{"formula": "a free-standing (112) film of 3 cation layers cut from tetragonal (P42/nmc) HfO2", "case": "indexed on a 3.6 × 3.6 × 5.2 Å cell, bare, held to its symmetry", "xc": "HSE06 on r2SCAN+rVV10 geometries", "remark": "not checked against measurements", "energy of the crystal that it was cut from relative to the bulk monoclinic (P21/c) phase [meV per cation]": 154.7}
{"formula": "free-standing (001) slab of polar orthorhombic (Pca21) ZrO2 with 6 cation layers", "case": "polar axis c, with 2 × (O added as a peroxide) on each face per 27 Å² cell, faces named by its polarization as cut", "xc": "LDA on r2SCAN+rVV10 geometries", "remark": "not checked against measurements", "energy of the crystal that it was cut from relative to the bulk monoclinic (P21/c) phase [meV per cation]": 40.1}
{"formula": "free-standing (111) slab of polar orthorhombic (Pca21) Hf0.5Zr0.5O2 with 5 cation layers", "case": "polar axis c, Hf and Zr in alternate planes, with 1 × (3 O replaced by 2 N) on each face per 45 Å² cell", "xc": "PBEsol on r2SCAN+rVV10 geometries", "remark": "not checked against measurements", "energy of the crystal that it was cut from relative to the bulk monoclinic (P21/c) phase [meV per cation]": 55.2, "vacuum level at the polarization's positive face minus that at its negative face [eV]": -1.17}